Computed values

- TiPt6Sn (P4/mmm), (001) surface: RPBE adsorption energy of H by RPBE -0.47 eV, adsorption energy of CO by RPBE -1.29 eV, adsorption energy of H less that of CO by RPBE 0.82 eV
- triclinic KV2Mo2O8(AsO4) (P1): r²SCAN+rVV10 net moment 0.0 μB per atom
- orthorhombic SrBi2Se4 (Imma): r²SCAN+rVV10 bulk modulus 42 GPa
- KBa3Sr4Ir4Ta4O24 (P-42m): DFT (r2SCAN) bulk modulus 195 GPa
- tetragonal BaSr2BiI3 (P4/mmm): hybrid DFT (HSE06) net moment 0.0 μB per atom
- tetragonal BaSr2IF5 (P4/nmm): DFT (r2SCAN) energy of formation -3.9 eV per atom
- rhombohedral V16Mo16O87Se (R3m): r²SCAN+rVV10 energy of formation -2.2 eV per atom
- monoclinic Zn24S23 (Pm): DFT (r2SCAN) net moment 0.0 μB per atom
- monoclinic FeCr(PO4)2 (C2/m): r²SCAN+U volume 11 Å³ per atom
- tetragonal LiSrMgGaSe4 (I-4), substitutional potassium on the strontium site: r²SCAN, against HSE06's band edges defect's acceptor level, above the valence-band top 0.46 eV, defect's deepest level, from the nearer band edge 0.46 eV, peak of the defect's emission 2.30 eV, defect's classical barrier to capture 2.04 eV
- warwickite MgScBO4: hybrid DFT (HSE06) calculated least direct gap 6.60 eV
- orthorhombic Rh2SiAs (Pmn2_1): DFT (r2SCAN) shear modulus 93 GPa, Young's modulus 241 GPa
- triclinic PdHf7O16 (P1): hybrid DFT (HSE06) calculated band gap with spin-orbit coupling 2.90 eV
- defect chalcopyrite CdIn2Te4(103): r²SCAN+rVV10 surface energy 0.5 J/m²
- tetragonal Ba2Sr2O(O2)3(110) (P4/mmm): r²SCAN+rVV10 (remark: the crystal distorts in a learned potential) semilocal ionisation energy 3.34 eV, semilocal electron affinity 0.97 eV
- GeSi11C12 (Pmc21): r²SCAN+rVV10 volume 10 Å³ per atom